[r2SCAN shifted to the HSE06 gap+SOC] strontium bismuth iodide Sr₂BiI [R-3m, #166]: calculated optical absorption onset relative to Eg = 0.22 eV, direct absorption edge (α = 10 μm⁻¹) = 1.93 eV, direct contribution to the absorption coefficient at 589 nm = 13 per μm, ideal solar cell efficiency η (thickness L = 0.5 μm, direct absorption) = 27.6 %